[PBE] CrIr3 (Pm-3m): lowest Γ-point phonon frequency excluding acoustic modes (imaginary reported as negative) = 121.1 cm^-1